Calculated properties

Task: estimate the DFT (LDA) result for a Cd atom occupying a Cu lattice site in wurtzstannite Cu2ZnGeS4 (1 out of 8) (remark: doubtful: it includes the strain energy of another functional's geometry).
Answer: substitution energy 1.03 eV

Task: estimate the DFT-PBEsol result for a Hf atom occupying a Sc lattice site in MgLaSc2Pd4 (R-3m) (1 out of 8).
Answer: substitution energy 0.52 eV

Q: What does AM05 give for Pb substituting for In (site 1 of 2) in Pd12In3Sn (P4/mmm) (1 in 6) (remark: doubtful: it includes the strain energy of another functional's geometry)?
A: The substitution energy is 0.54 eV.

Task: estimate the DFT-PBEsol result for an In atom occupying a Sn lattice site (site 1 of 2) in ordered PbSn2S1.5Se1.5 (P2/m) (1 out of 8).
Answer: substitution energy 0.24 eV

Task: estimate the rev-vdW-DF2 result for a Sb atom occupying a Se lattice site (site 4 of 4) in HfZr2TaSe8 (C2/m) (1 out of 16) (remark: doubtful: it includes the strain energy of another functional's geometry).
Answer: substitution energy 2.21 eV

Task: estimate the r²SCAN+SOC result for a Ti atom occupying an Al lattice site in Zr3AlC2 MAX phase (1 out of 6) (remark: doubtful: it includes the strain energy of another functional's geometry).
Answer: substitution energy 1.64 eV

Task: estimate the MS-B86bl result for a Ga atom occupying a B lattice site (site 1 of 2) in β-SnB4O7 (1 out of 16) (remark: doubtful: it includes the strain energy of another functional's geometry).
Answer: substitution energy 2.47 eV

Q: What does DFT-PBEsol give for Sr substituting for Ca in Ca2RhPt3Si4 (C222) (1 in 6)?
A: The substitution energy is 0.30 eV.

Q: What does r²SCAN+rVV10 give for a Sb atom occupying a Bi lattice site (site 3 of 3) in Bi3InS6 (Cm) (1 out of 9)?
A: The substitution energy is 0.36 eV.

Q: What does DFT-r2SCAN give for P substituting for Sb in Fr3K2AgSb2 (R-3m) (1 in 8)?
A: The substitution energy is 0.83 eV.

Task: estimate the DFT (LDA) result for Mn substituting for Cr in Zr2Cr3Si (P63/mmc) (1 in 18) (remark: doubtful: it includes the strain energy of another functional's geometry).
Answer: substitution energy -0.41 eV

Q: What does DFT-r2SCAN give for Hg substituting for Zn in Au2ZnAt4 (P-42m) (1 in 4)?
A: The substitution energy is 0.70 eV.